Calculated properties

With DFT (r2SCAN), we obtain for monoclinic OsSb4 [C2/m] a rigidity modulus of 55 GPa and a Young's modulus of elasticity of 136 GPa.
Measurements on TaNbW (bcc, Im-3m) find a Young's modulus of 316.7 GPa (film, nanoindentation). Calculations on orthorhombic TaNbW [Fmm2] with DFT (r2SCAN) yield a rigidity modulus of 57 GPa and a Young's modulus of elasticity of 159 GPa.
With DFT (r2SCAN), we obtain for trigonal Ti3Ni4Al2 [P-3m1] a rigidity modulus of 57 GPa and a Young's modulus of elasticity of 154 GPa.
Calculations on triclinic CuZnW2O8 [P-1] with DFT (r2SCAN) yield a rigidity modulus of 55 GPa and a Young's modulus of elasticity of 147 GPa.